[HSE06-D3//r2SCAN+rVV10] BCl3 adsorbed on amorphous Si3N4 with 4.3 F and 4.3 NH per nm², coverage 0.86 per nm², intact (remark: not checked against measurements; one small patch, and a learned potential made the glass; the surface is metastable, as it has a lower form): adsorption energy (negative if bound) = -1.16 eV
[r2SCAN+rVV10] bare wurtzite ZnO(10-10), F atom (in ClF2; bonded to Cl, and to Zn of the surface) of reacted ClF3 (split into ClF2 (on O and Zn) and F (on Zn)), coverage 0.75 per nm² (remark: other products may be lower): bond length F-Cl = 1.95 Å, bond length F-Zn (to the surface) = 2.03 Å, height above the adsorbate-free surface's top heavy atom = 1.5 Å